First-principles data

compound, space group, case, theory, remark, formation energy E_f [eV]
Ga8Te3SeS4, P1, "neutral Ga interstitial, 32-atom cell, from the pure elements", HSE06+D3(BJ), doubtful: it includes the strain energy of another functional's geometry, 1.66
BaCaIr2N2, P-4m2, "neutral Ir vacancy, 24-atom cell, from the pure elements", r2SCAN meta-GGA, doubtful, 1.39
cubic PbCl2 (plumbous chloride), #225, "neutral Pb(i) center, 24-atom cell, Pb-rich", DFT-LDA, doubtful: it includes the strain energy of another functional's geometry, 1.61
monoclinic CsAuI4O12, #5, "neutral V(I) center (site 2 of 2), 36-atom cell, from the pure elements", MACE-MPA-0 (machine-learned potential), -, 2.51
trigonal Mg14AlSn, #149, "neutral V(Mg) center (next to 2 Al and 10 Mg), 48-atom cell, from the pure elements", PET-OMat-S (machine-learned potential), -, 0.75
FeCo2PtNi4, P4mm, "neutral Pt-on-Co antisite, 32-atom cell, from the pure elements", optPBE-vdW, doubtful: it includes the strain energy of another functional's geometry, 0.13
monoclinic AgCuNiSn, #11, "neutral V(Cu) center, 32-atom cell, from the pure elements", r2SCAN meta-GGA, -, -0.01
hexagonal Y2Fe3Al, #194, "neutral H(i) center, 36-atom cell, from the pure elements", BEEF-vdW, doubtful: it includes the strain energy of another functional's geometry, -0.28
RbCuC2, P42/mmc, "neutral Cu vacancy, 32-atom cell, from the pure elements", AM05, doubtful: it includes the strain energy of another functional's geometry, 3.16
rhombohedral Y2Fe17N3, #166, "neutral V(Fe) center (site 3 of 4), 44-atom cell, from the pure elements", SevenNet-0 (machine-learned potential), -, 1.62
In3AlN4, Pmm2, "neutral Li interstitial, 32-atom cell, from the pure elements", WC, doubtful: it includes the strain energy of another functional's geometry, 0.06
TiRh4Zn2Ge, P4/mmm, "neutral Ti-on-Rh antisite, 32-atom cell, from the pure elements", GGA-PBEsol, -, 1.41
ScRhNi4, F-43m, "neutral Sc vacancy, 24-atom cell, from the pure elements", PET-OMat-S (machine-learned potential), -, 4.74
rhombohedral Ta7Mo, #166, "neutral Ta(Mo) center, 32-atom cell, Mo-rich", GAM, doubtful: it includes the strain energy of another functional's geometry, 0.36
Y6In5Ga, C2/m, "neutral Y vacancy (next to 2 Ga, 6 In and 6 Y), 36-atom cell, from the pure elements", r2SCAN meta-GGA, -, 1.52
monoclinic K2Li2PbO4, #12, "neutral F(i) center, 27-atom cell, from the pure elements", r²SCAN+rVV10, -, -0.77
monoclinic Sn2BiSbSe5, #8, "neutral V(Se) center (site 4 of 5), 36-atom cell, from the pure elements", PET-OMat-S (machine-learned potential), -, 1.59
cubic Fr2RbBiF6, #225, "neutral Fr(Rb) center, 40-atom cell, from the pure elements", r2SCAN meta-GGA, -, 0.96
MoRh4Pt4, I4/mmm, "neutral Rh-on-Pt antisite, 27-atom cell, from the pure elements", SevenNet-l3i5 (machine-learned potential), -, 0.04
tetragonal AgCuTl2Cl6, #139, "neutral Tl(Cl) center (site 1 of 2), 30-atom cell, from the pure elements", r2SCAN meta-GGA, doubtful: the cell's symmetry or starting geometry may have kept it from a lower structure, 0.16
tetragonal VRuAg2, #129, "neutral vanadium on the Ru site, 32-atom cell, from the pure elements", GGA-PBEsol, -, 0.62
orthorhombic Zn5Se2Te3, #44, "neutral Li(i) center, 30-atom cell, from the pure elements", HSE06 hybrid DFT, doubtful: it includes the strain energy of another functional's geometry, 0.91
tetragonal Nb5Mo4Al, #123, "neutral C(i) center, 40-atom cell, from the pure elements", N12, doubtful: it includes the strain energy of another functional's geometry, 0.37
TaWS2Se2, P3m1, "neutral Se-on-W antisite, 24-atom cell, from the pure elements", r²SCAN+rVV10, doubtful: it includes the strain energy of another functional's geometry, 5.09